First-principles data

* cubic SnTiCa2O6 (space group Fm-3m): MACE-MPA-0 (machine-learned potential) elastic stiffness constant C11 310.5 GPa, elastic stiffness constant C12 93.38 GPa, elastic stiffness constant C44 -312.1 GPa, highest Γ-point phonon frequency of the simulation cell 833.6 cm^-1
* rhombohedral AlTiCe2O6 (space group R-3): GGA-PBEsol (remark: doubtful: the cell is unstable against strain in DFT) elastic stiffness constant C11 162.9 GPa, elastic stiffness constant C12 292.3 GPa, elastic stiffness constant C13 141.6 GPa, elastic stiffness constant C33 272.6 GPa, elastic stiffness constant C44 -75.48 GPa